{"formula": "a free-standing (100) film of 6 cation layers cut from θ (C2/m) Al2O3", "case": "indexed on a 11.8 × 2.9 × 5.6 Å cell, 2×1 cell, with 5 H2O taken up on each face per 33 Å² cell", "xc": "r²SCAN+rVV10", "remark": "not checked against measurements", "surface stress along the 5.81 Å cell edge (tensile positive) [N/m]": 1.31, "surface stress σs perpendicular to the 5.81 Å cell vector (negative if compressive) [N/m]": 3.42, "shear surface stress abs(f12) (axis 1 along the 5.81 Å lattice vector) [N/m]": 0.00}